LaCuO3 [R-3c], +1% uniaxial strain along [11-20]; DFT (r2SCAN); mean transverse normal strain -0.373 %
WCo2Ni [P4/mmm], -1.2% [001] uniaxial strain; DFT (r2SCAN); mean transverse normal strain 0.444 %
W2Mo2SeTe7 [P3m1], +2% [1-100] uniaxial strain; r2SCAN+rVV10; mean transverse normal strain -0.388 %
Hf2ZrNbS8 [P3m1], +1.6% uniaxial strain along [1-100]; r2SCAN+D3(BJ); mean transverse normal strain -0.285 %
EuHCl [P4/nmm], +1% uniaxial strain along [110]; DFT-PBEsol; mean transverse normal strain -0.232 %
RhPd4Zn5 [P4/mmm], +1% [001] uniaxial strain; DFT (r2SCAN); mean transverse normal strain -0.361 %
Ru3Co2 [I4/mmm], -1.2% uniaxial strain along [001]; DFT-PBEsol; mean transverse normal strain 0.422 %
α-boric oxide [P3_121], +1.5% [0001] uniaxial strain; DFT (r2SCAN); mean transverse normal strain -0.070 %
VMo2TaSe8 [P3m1], +0.75% [11-20] uniaxial strain; r2SCAN+rVV10; mean transverse normal strain -0.167 %
dihafnium nitride [I4_1/amd], +1.6% [110] uniaxial strain; DFT (r2SCAN); mean transverse normal strain -0.511 %
Eu2AgAuAs2 [P-6m2], +3% [1-100] uniaxial strain; DFT-PBEsol; mean transverse normal strain -1.062 %
FeMn3Ni3 [R3m], -0.8% [0001] uniaxial strain; DFT (r2SCAN); mean transverse normal strain 0.163 %